Q: What does r2SCAN meta-GGA give for In on the Ge site (In(Ge)) (site 1 of 2) in tetragonal ordered Sn₀.₂₅Ge₀.₇₅Se₂ (P4̄) (1/6 substitution) (remark: doubtful: it includes the strain energy of another functional's geometry)?
A: The substitution energy is 0.33 eV.

In experiments on Cr2O3 (R-3c), the ordered moment is 2.76 μB (corundum, for Cr).
Q: What does r2SCAN meta-GGA give for Cr2O3 (R-3c)?
A: The largest spin moment on one atom is 2.291 μB.

Q: What does HSE06 hybrid DFT give for rhombohedral O₆PbSc₂Sn (R3)?
A: The calculated band gap is 3.53 eV.

Q: What does WC give for trigonal Bi₃Ga₂In (P3m1) (remark: doubtful: it includes the strain energy of another functional's geometry)?
A: The formation energy is 0.06 eV/atom.

Task: estimate the DFT (PBEsol) result for a sheet of iron(II) sulfide.
Answer: work function 4.87 eV

Q: What does r2SCAN meta-GGA give for Nb2S3Te (Pmn21)?
A: The density of states within about 0.4 eV of the Fermi level is 0.619 states/eV per atom.

Q: What does r2SCAN meta-GGA give for Ga substituting for Cd in Zn2CdSb2P4 (P-42m) (1 in 4)?
A: The substitution energy is 0.18 eV.

Q: What does MACE-MPA-0 (machine-learned potential) give for a neutral vacant Zr site (Va(Zr)) in rock-salt zirconium carbide (Fm3̄m) (supercell size: 32 atoms, chemical potential limit: C-rich)?
A: The formation energy is 6.40 eV.